Computed values

C2Ge5Hf3Si4 (No. 160) by PET-OMAD-S (machine-learned potential) (remark: without LO-TO splitting) => maximum zone-center phonon frequency (no LO-TO splitting) 696 cm^-1
GeHfTa (No. 139) by GGA-PBEsol (remark: without LO-TO splitting) => maximum zone-center phonon frequency (no LO-TO splitting) 239 cm^-1
Pt2Si2TiZr (No. 160) by GGA-PBEsol (remark: without LO-TO splitting) => maximum zone-center phonon frequency (no LO-TO splitting) 333 cm^-1
Al5GeIr4 (No. 65) by PET-OMAD-S (machine-learned potential) (remark: without LO-TO splitting) => maximum zone-center phonon frequency (no LO-TO splitting) 400 cm^-1
As2In4NP (No. 156) by PET-MAD-S 1.6 (machine-learned potential) (remark: without LO-TO splitting) => maximum zone-center phonon frequency (no LO-TO splitting) 515 cm^-1
C8H12O4 (P-1), at 8 GPa by r2SCAN+D3(BJ) (remark: without LO-TO splitting) => maximum zone-center phonon frequency (no LO-TO splitting) 3606 cm^-1
In4BPAs4 (Imm2) by GGA-PBEsol (remark: without LO-TO splitting) => maximum zone-center phonon frequency (no LO-TO splitting) 587 cm^-1
Al4As4HgS (No. 160) by PET-OMAD-S (machine-learned potential) (remark: without LO-TO splitting) => maximum zone-center phonon frequency (no LO-TO splitting) 446 cm^-1